ωB97M-V//ωB97X-D3(BJ) gives the gas-phase ion-pair formation e⁻ + Si(nBu)F2 → SiF2⁻ + nBu⁺ (rearranged) + e⁻ (remark: not checked against measurements) an Eth (thermochemical, 0 K) of 8.23 eV.